When BAlNP (space group R3m) (+2% biaxial strain in the (0001) plane) is calculated with LDA (VWN), the calculated E_g^dir is 1.567 eV.
We ran DFT (PBEsol) on Ru2Ir5Co5 (space group P3m1, #156) and found that its average volume per atom is 13 Å^3/atom.